Computed values

Q: What does DFT-PBEsol give for Cr adatom at a close-packed Al(100) step?
A: The energy at the step's foot relative to the terrace is -0.422 eV.